Simulation summary

compound & case & method & remark & result \\
\hline
clean ZrN(100) & ordered monolayer of the carboxylic acid C19H38O2 (R-COOH → RCOO* + ½ H2, R = octadecyl), 4.77 molecules/nm², 1 per cell & r²SCAN+rVV10 on rev-vdW-DF2 geometries & not checked against measurements & grafting energy per molecule from the vapour onto the ungrafted surface (favourable when negative) -4.56 eV; work function Φ of the uncoated substrate 2.29 eV \\
4H-SiC(0001), with one OH on each top Si atom & ordered monolayer of the silanetriol C11H26O3Si (O-H* + R-Si(OH)3 → O-Si(OH)2R* + H2O, R = undecyl), 4.07 molecules per nm², 1 per cell & BEEF-vdW on rev-vdW-DF2 geometries & not checked against measurements; on the hexagonally stacked one of this polytype's two terraces; the silanes aren't cross-linked & grafting energy per molecule from the vapour onto the ungrafted surface (favourable when negative) -0.63 eV \\
bare Rh(111) & ordered monolayer of the phosphonic acid C10H6F17O3P (R-PO(OH)2 → RPO3H* + ½ H2, R = 1H,1H,2H,2H-perfluorodecyl), 2.68 molecules per nm², 1 per cell & r²SCAN+rVV10 on rev-vdW-DF2 geometries & not checked against measurements & grafting energy per molecule from the vapour onto the ungrafted surface (favourable when negative) -2.33 eV; work function Φ of the uncoated substrate 5.24 eV \\
bare wurtzite ZnO(10$\bar{1}$0) & ordered monolayer of the sulfonic acid C18H38O3S (R-SO3H → RSO3* + H*, R = octadecyl, H* on a surface anion), 3.98 molecules/nm², 2 per cell & rev-vdW-DF2 & not checked against measurements & grafting energy per molecule from the vapour onto the ungrafted surface (favourable when negative) -3.99 eV; ΔE$_{rxn}$ per unit area (vs uncoated surface + gas, negative if exothermic) -15.9 eV/nm² \\
clean iridium (111) surface & ordered monolayer of the carboxylic acid C12H25NO2 (R-COOH → RCOO* + ½ H2, R = 11-aminoundecyl), 4.49 molecules/nm², 2 per cell & optB88-vdW on rev-vdW-DF2 geometries & not checked against measurements; a thicker slab probably binds a little more strongly & grafting energy per molecule from the vapour onto the ungrafted surface (favourable when negative) -2.17 eV \\
clean silver (111) surface & ordered monolayer of the thiol C11H24OS (R-SH → RS* + ½ H2, R = 11-hydroxyundecyl), 4.63 molecules/nm², 1 per cell & rev-vdW-DF2 & not checked against measurements; without the metal adatoms that real thiolates bind & grafting energy per molecule from the vapour onto the ungrafted surface (favourable when negative) -1.66 eV; ΔE$_{rxn}$ per unit area (vs uncoated surface + gas, negative if exothermic) -7.7 eV/nm² \\
clean AlN(10$\bar{1}$0) & ordered monolayer of the sulfonic acid C4H10O3S (R-SO3H → RSO3* + H*, R = butyl, H* on a surface anion), 3.24 molecules/nm², 1 per cell & r²SCAN+rVV10 on rev-vdW-DF2 geometries & not checked against measurements & grafting energy per molecule from the vapour onto the ungrafted surface (favourable when negative) -5.60 eV \\
bare Ru(0001) & ordered monolayer of the amine C10H6F17N (R-NH2 → RNH2*, R = 1H,1H,2H,2H-perfluorodecyl), 2.27 molecules per nm², 1 per cell & rev-vdW-DF2 & not checked against measurements & grafting energy per molecule from the vapour onto the ungrafted surface (favourable when negative) -1.92 eV; ΔE$_{rxn}$ per unit area (vs uncoated surface + gas, negative if exothermic) -4.4 eV/nm²; work function Φ of the uncoated substrate 5.34 eV \\
bare tetragonal SrTiO3(001), SrO-ended & ordered monolayer of the thiol C12H26S (R-SH → RS* + H*, R = dodecyl, H* on a surface anion), 4.95 molecules/nm², 3 per cell & BEEF-vdW on rev-vdW-DF2 geometries & not checked against measurements; protons moved, so the layer isn't quite the equation's product & grafting energy per molecule from the vapour onto the ungrafted surface (favourable when negative) -1.70 eV \\
clean RuAl(110) & ordered monolayer of the alkyne C8H6 (R-C≡CH → RCC* + ½ H2, R = phenyl), 3.99 molecules/nm², 2 per cell & BEEF-vdW on rev-vdW-DF2 geometries & not checked against measurements; r2SCAN+rVV10's magnetism here may be an artefact & grafting energy per molecule from the vapour onto the ungrafted surface (favourable when negative) -2.08 eV; work function Φ of the uncoated substrate 4.91 eV \\
clean gold (111) surface & ordered monolayer of the phosphonic acid C11H26NO3P (R-PO(OH)2 → RPO3H* + ½ H2, R = 11-aminoundecyl), 3.43 molecules/nm², 1 per cell & optB88-vdW on rev-vdW-DF2 geometries & not checked against measurements; without the herringbone reconstruction & grafting energy per molecule from the vapour onto the ungrafted surface (favourable when negative) -1.83 eV \\
bare Pt(111) & ordered monolayer of the phosphonic acid C11H26NO3P (R-PO(OH)2 → RPO3H* + ½ H2, R = 11-aminoundecyl), 4.28 molecules per nm², 2 per cell & optB88-vdW on rev-vdW-DF2 geometries & not checked against measurements & grafting energy per molecule from the vapour onto the ungrafted surface (favourable when negative) -2.22 eV \\